Computed values

2H-CuCoO2
functional: HSE
calculated minimum direct band gap: 3.14 eV

HfTaCAs (space group P-3m1)
functional: phonons alone in PBEsol, at 300 K
electron mean free path λ (300 K): 22.0 nm

Ba2SrNbO5(OH) (space group P1, #1)
functional: evGW0 from r²SCAN
lowest direct quasiparticle bandgap at the evGW₀ level: 5.98 eV

PtGa6Si2O9 (space group Fm-3m, #225)
functional: r²SCAN
volume per atom: 12 A^3/atom

Ti4InAlC2 (space group P-6m2, #187)
functional: r²SCAN
calculated energy gap: 0.0 eV

PbBi2MgTe5 (space group P3m1, #156)
functional: r²SCAN
ρ: 7.00 g/cm³
formation energy with respect to competing phases: 23 meV atom⁻¹
crystal binding energy relative to isolated atoms: 2.75 eV per atom

AcBiTe4 (space group P4/nmm, #129)
functional: r²SCAN+rVV10
volume per atom: 33 A^3/atom

Mn3SbN (manganese antimony nitride) (space group P-4m2, #115)
functional: r²SCAN
rms Fermi velocity: 4.20 10⁵ m/s
majority-spin plasma frequency squared minus minority-spin plasma frequency squared: 0.0 eV²

RbPb2Ta3O10 (space group Amm2)
functional: HSE
calculated minimum direct band gap: 4.52 eV

LiSr2CuH6 (space group Pm-3m)
functional: r²SCAN+rVV10
net spin moment: 0.0 μB per atom

ZrTa2Tc2Os (space group P4mm, #99)
functional: r²SCAN
ΔH_f: -0.6 eV per atom

delafossite silver indium oxide (space group R-3m, #166)
functional: r²SCAN+rVV10 with independent particles and HSE06's gap
ε_∞ (IPA): 4.65
polarization anisotropy of the absorption onset: 0.83 eV
theoretical maximum solar cell efficiency for a film 500 nm thick: 1.7 %
absorption coefficient at 589 nm: 0.00 per μm

Ti3C2 (space group Immm, #71)
functional: GGA-PBEsol
phonon-limited electrical resistivity at room temperature in the lowest-resistivity direction: 15.53 μΩ cm
maximum-to-minimum directional resistivity ratio: 1.86
Ziman resistivity ρ_e-ph at T = 77 K: 1.02 μΩ cm
temperature coefficient of resistivity (TCR) due to electron-phonon scattering at room temperature: 0.49 % per K
Drude relaxation time at room temperature: 16.5 fs
unscreened plasma energy ħω_p calculated with the PBEsol functional: 3.94 eV

AgS (space group P63/mmc, #194)
functional: r²SCAN, from the optical spectrum
ħω_p (Drude): 3.10 eV

YbSc2 (space group I4/mmm, #139)
functional: r²SCAN
ΔH_f: 0.1 eV per atom

Li3MnBr5 (space group P1)
functional: r²SCAN+U
ΔH_f: -1.5 eV per atom

rock salt terbium monoarsenide
functional: GGA-PBEsol
mean linear thermal expansion coefficient at room temperature (full QHA, PBEsol): 10.2 ppm/°C
magnitude ratio of negative to positive mode contributions to the CTE at room temperature (PBEsol): 0.0 %

Li2CuUO4 (space group I-4m2, #119)
functional: r²SCAN+U
calculated energy gap: 0.7 eV

K2BaTa2O7 (space group I4/mmm, #139)
functional: r²SCAN
ΔH_f: -3.0 eV per atom

K2Pt2B (space group Fd-3m, #227), wavelength: 633, thickness: 10
functional: PBEsol, from the optical spectrum
ħω_p (Drude): 3.21 eV

BaCd2Bi2 (space group P-3m1, #164)
functional: r²SCAN+rVV10
volume per atom: 34 A^3/atom

CsRbPb2Br6 (space group I-42m)
functional: HSE
calculated minimum direct band gap: 2.45 eV

K2Hg(SO3)2 (space group R-3m, #166)
functional: r²SCAN
net spin moment: 0.0 μB per atom

Hg2AsCl (space group Pmma, #51)
functional: r²SCAN+D4
ρ: 7.24 g/cm³
formation energy with respect to competing phases: 28 meV atom⁻¹